DFT results

We ran HSE06 on r2SCAN geometries on an O atom (bonded to 4 In at 2.11 to 2.25 Å) in amorphous form of In₂O₃ (defect-free, melt-quenched sample 6) (remark: such values missed their lab check; a learned potential made the glass) and found that its quadrupole coupling C_Q of ¹⁷O is 2.25 MHz.